r²SCAN with half a core hole predicts that an O atom (neighbours Zn at 1.85 Å (which has 3 O), Zn at 1.97 Å (5 O), In at 2.09 Å (5 O); 2.97 Å from the defect) at an O vacancy (charge +2; the missing O was bonded to 2 In, 1 Ga and 1 Zn; nearest metals Zn at 2.5 Å, In at 2.5 Å, Ga at 2.7 Å, In at 2.8 Å and Zn at 3.1 Å) in amorphous InGaZnO4 (1 eV broadening, energy scale calibrated to ZnO's measured peak) (remark: not checked against measurements; a learned potential made the glass) has a X-ray absorption cross-section σ at O K-edge peak 1 of 3 of 1.12 Mb, a maximum cross-section σ<sub>max</sub> of O K-edge absorption peak 2 of 3 of 0.66 Mb and an O K-edge NEXAFS cross section at the 3rd of 3 maxima of 0.58 Mb.
r²SCAN ΔSCF gives a Ga atom (neighbours O at 1.82, 1.83 and 1.85 Å; H at 1.63 Å; nearest metal Ga at 3.23 Å; 1.63 Å from the defect) at an O vacancy holding one H (charge +1; as H on metal; the missing O was bonded to 3 In and 1 Ga; nearest metals Ga at 1.7 Å, In at 2.2 Å, In at 2.5 Å, Ga at 3.3 Å and In at 3.4 Å) in a-InGaO (In:Ga = 3:1) (remark: not checked against measurements; a learned potential made the glass; without the cell's charged background, about 0.2 eV higher per unit of positive charge) a Ga 2p core-level shift (CLS) from the mean Ga binding energy in the pristine film of 0.39 eV.
r2SCAN predicts that Pd<sub>5</sub>GaP in P4/mmm, No. 123 (structure optimized with r2SCAN) (remark: the lattice has imaginary phonons at 295 K in one or more functionals) has an areal ballistic conductance for transport normal to the (001) plane of 0.242 ×10¹⁵ S/m², an areal ballistic conductance for transport normal to the (100) plane of 0.184 ×10¹⁵ S/m², an areal ballistic conductance for transport normal to the (110) plane of 0.192 ×10¹⁵ S/m², an areal ballistic conductance for transport normal to the (101) plane of 0.196 ×10¹⁵ S/m² and an areal ballistic conductance for transport normal to the (111) plane of 0.192 ×10¹⁵ S/m².
r²SCAN+rVV10 predicts that a free-standing (11-20)-cut membrane of corundum-structured Ga<sub>2</sub>O<sub>3</sub> (R-3c) comprising 6 cationic layers (indexing cell: 5.0 × 5.0 × 13.4 Å, adsorbates: none) (remark: not checked against measurements) has an effective coordination number (ECoN) of cation layer 1, counted from the surface (average of the two surfaces) of 4.3, an effective coordination number (ECoN) of cation layer 2, counted from the surface (average of the two surfaces) of 5.4 and an effective coordination number (ECoN) of cation layer 3, counted from the surface (average of the two surfaces) of 5.7.
HSE06+rVV10 on r²SCAN+rVV10 geometries predicts that one Ta atom on free-standing monolayer h-BN with a four-atom hole (one N and its three neighbours) whose 6 rim atoms are replaced by O (remark: not checked against measurements) has a trans-sheet penetration energy barrier measured from the as-landed position of 0.55 eV and a barrier to cross the sheet from its most stable binding site of 0.62 eV.
ωB97X-D3(BJ) gives gaseous NHEt⁻ (singlet, anion of: ethylaminyl radical) a stockholder (Hirshfeld) charge on the CH<sub>3</sub> group of -0.16 e, a stockholder (Hirshfeld) charge on the CH<sub>2</sub> group of -0.21 e and a stockholder (Hirshfeld) charge on the NH group of -0.63 e.
r²SCAN+rVV10 predicts that Mg-doped polar orthorhombic ZrO<sub>2</sub> (Pca2₁) with Mg on 3.12% of cation sites and charge-compensating vacancies on 1.56% of O sites ((001) thin film, in-plane biaxial strain 0%, one Zr<sub>31</sub>MgO<sub>63</sub> quasirandom supercell, homogeneous ferroelectric switching along the Pbcm path in which O²⁻ penetrates the cation planes) has a transition-state volume per cation of 33.19 Å^3 and a calculated band-gap energy (at the transition state) of 3.79 eV.
r²SCAN on HSE06 geometries predicts that interstitial B in monoclinic HfO2 in P21/c (charge +2, spin 1/2, about C1 symmetry, nucleus: O with 4 Hf at 2.11 to 2.26 Å, 3.01 Å from the atom with the most spin) (remark: this charge is never the stable one) has an oxygen-17 quadrupole coupling constant (QCC) of 0.51 MHz and a local spin population from Voronoi analysis of 0.053 electrons.
CCSD(T)//ωB97X-D3(BJ) predicts that cleavage of the CrF<sub>2</sub>–O bond in gas-phase CrOF<sub>2</sub> (remark: not checked against measurements; some of this molecule's thresholds have a large triples correction) has a BDE at 0 K of 5.16 eV.
HSE06 gives a Si dangling bond (backed by three N) near the interface of SiO2 on Si3N4 (model 2) (5.4 Å deep in a-Si<sub>3</sub>N<sub>4</sub>, measured from interface 1) (remark: one site in one model; the defect moves or rebonds away from this site; this method missed its lab check) a +1/-1 CTL referenced to the VBM of amorphous Si<sub>3</sub>N<sub>4</sub> of 1.55 eV, an E<sub>c</sub> − E(+1/-1), amorphous Si<sub>3</sub>N<sub>4</sub> of 2.89 eV, a +1/-1 CTL referenced to the VBM of amorphous SiO<sub>2</sub> of 4.31 eV and an E<sub>c</sub> − E(+1/-1), amorphous SiO<sub>2</sub> of 3.16 eV.
r²SCAN+rVV10//rev-vdW-DF2 predicts that CHCHCHCHCHO* → CHCCHCHCHO* + H* on Mo(110) (remark: not checked against measurements) has a ΔE of reaction with adsorbates at infinite separation of -0.77 eV.
ωB97M-V//ωB97X-D3(BJ) gives the gas-phase ion-pair formation e⁻ + SiCpMe2 → SiMe2⁺ + Cp⁻ + e⁻ (remark: not checked against measurements) a 0 K thermochemical limit for the reaction of 7.82 eV.